Computed values

| Formula | System | Method | Remark | Result |
|---|---|---|---|---|
| pristine (100) surface of TiN | reaction [CH3O3S]* + Ru(EtCp)2 → EtCp* + [CH3O3S]Ru(EtCp)* (Ru(EtCp)2 = bis(ethylcyclopentadienyl)ruthenium) at a full inhibitor layer of methanesulfonic acid (bound by MeSO3H → CH3SO3* + ½ H2; 5.6 per nm²), less one molecule per cell,, 1.78 nm² cell | optB88-vdW//r²SCAN+rVV10 | not checked against measurements; a lower path may exist; from a constrained structure, not a true saddle | ETS − E(separated reactants) 6.31 eV; Ea from the adsorbed state 7.37 eV |
| bare Cu(110) slab | reaction MoCl5 → MoCl4* + Cl* at a full inhibitor layer of aniline (bound by aniline → C6H6N* + ½ H2; 3.7 per nm²), less one molecule per cell,, 1.08 nm² cell | rev-vdW-DF2//r²SCAN+rVV10 | not checked against measurements; other bonds change too; the inhibitors move aside, over an unknown barrier | ETS − E(separated reactants) -2.75 eV; Ea from the adsorbed state 0.24 eV; change in transition-state energy on inhibition, inhibited minus uninhibited, most favourable site on each surface 0.87 eV; energy of the adsorbed products relative to the separated reactants -2.87 eV |
| bare Ru(0001) | reaction [C8H17S]* + Hf(NMe2)4 → NMe2* + [C8H17S]Hf(NMe2)3 (Hf(NMe2)4 = tetrakis(dimethylamido)hafnium) at a full inhibitor layer of 1-octanethiol (bound by OctSH → C8H17S* + ½ H2; 5.7 per nm²), less one molecule per cell,, 1.57 nm² cell | rev-vdW-DF2//r²SCAN+rVV10 | not checked against measurements; from a constrained structure, not a true saddle; the reference layer relaxed to a lower form | ETS − E(separated reactants) 4.47 eV; Ea from the adsorbed state 5.01 eV |
| bare W(110) | reaction SiH3(NiPr2) → SiH2(NiPr2)* + H* (SiH3(NiPr2) = (diisopropylamino)silane) at a full inhibitor layer of butanethiol (bound by BuSH → C4H9S* + ½ H2; 6.1 per nm²), less one molecule per cell,, 1.48 nm² cell | r²SCAN+rVV10 | not checked against measurements; the reference layer relaxed to a lower form; the top may be a constrained point on the way into the layer | ETS − E(separated reactants) 0.63 eV |
| amorphous HfO2 with 6.7 OH per 100 Å² of surface | reaction [C7H5O2]* + HfCl4 → Cl* + [C7H5O2]HfCl3* at a full inhibitor layer of benzoic acid (bound by PhCOOH + OH* → C7H5O2* + H2O; 5.0 per nm²), 1.19 nm² cell | optB88-vdW//r²SCAN+rVV10 | not checked against measurements; from a constrained structure, not a true saddle; one patch of a glass that a learned potential made | ETS − E(separated reactants) 3.16 eV; Ea from the adsorbed state 3.73 eV |
| amorphous SiO2 with 4.1 OH per 100 Å² of surface | reaction O-H* + TiI4 → O-TiI3* + HI at a full inhibitor layer of (dimethylamino)trimethylsilane (bound by SiMe3(NMe2) + H* → SiC3H9* + C2H7N; 2.8 per nm²), less one molecule per cell,, 1.45 nm² cell | HSE06-D3(BJ)//r²SCAN+rVV10 | not checked against measurements; one patch of a glass that a learned potential made; the slab has a lower form | ETS − E(separated reactants) 0.07 eV; Ea from the adsorbed state 0.89 eV; change in transition-state energy on inhibition, inhibited minus uninhibited, most favourable site on each surface 0.70 eV; energy of the adsorbed products relative to the separated reactants -0.31 eV; E(separated products) − E(separated reactants) -0.04 eV |